Simulation summary

MgScIr4Ga2 (P4/mmm), neutral Ga-on-Mg antisite, 32-atom cell, from the pure elements / DFT (PBEsol) / formation enthalpy: -0.45 eV